| Formula | Symmetry | System | Method | Result |
|---|---|---|---|---|
| KCaCu2H6 | Fm-3m, #225 | spin-orbit: if heavy | phonons alone in r2SCAN, at 300 K | intrinsic (phonon-limited) resistivity ρ at 300 K 17.73 μΩ cm; conduction-electron mean free path at 300 K calculated with r2SCAN plus any correction for spin-orbit interaction 12.8 nm |
| Ni2GaAl2 | P-3m1 | spin-orbit: if heavy | phonons alone in r2SCAN, at 300 K | intrinsic (phonon-limited) resistivity ρ at 300 K 5.60 μΩ cm; conduction-electron mean free path at 300 K calculated with r2SCAN plus any correction for spin-orbit interaction 27.6 nm |
| MnAg3 | Imma, #74 | - | phonons alone in PBEsol, with the spins held in order, at 300 K | intrinsic (phonon-limited) resistivity ρ at 300 K 12.95 μΩ cm; electronic mean free path ℓ (300 K, phonon scattering only) 14.8 nm |
| Ti5VBe2B10 | Amm2 | spin-orbit: if heavy | phonons alone in r2SCAN, at 300 K | intrinsic (phonon-limited) resistivity ρ at 300 K 10.99 μΩ cm; conduction-electron mean free path at 300 K calculated with r2SCAN plus any correction for spin-orbit interaction 19.5 nm |
| ZrNbSe2 | P-6m2, #187 | spin-orbit: if heavy | phonons alone in r2SCAN, at 300 K | intrinsic (phonon-limited) resistivity ρ at 300 K 35.65 μΩ cm; conduction-electron mean free path at 300 K calculated with r2SCAN plus any correction for spin-orbit interaction 4.7 nm |
| L12 Cu3Al | Pm-3m | spin-orbit: if heavy | phonons alone in r2SCAN, at 300 K | intrinsic (phonon-limited) resistivity ρ at 300 K 3.99 μΩ cm; conduction-electron mean free path at 300 K calculated with r2SCAN plus any correction for spin-orbit interaction 18.6 nm |
| Mg2BeC | R3m, #160 | spin-orbit: if heavy | phonons alone in r2SCAN, at 300 K | intrinsic (phonon-limited) resistivity ρ at 300 K 21.90 μΩ cm; conduction-electron mean free path at 300 K calculated with r2SCAN plus any correction for spin-orbit interaction 23.7 nm |
| NiBeAs | F-43m, #216 | spin-orbit: if heavy | phonons alone in r2SCAN, at 300 K | intrinsic (phonon-limited) resistivity ρ at 300 K 18.30 μΩ cm; conduction-electron mean free path at 300 K calculated with r2SCAN plus any correction for spin-orbit interaction 5.1 nm |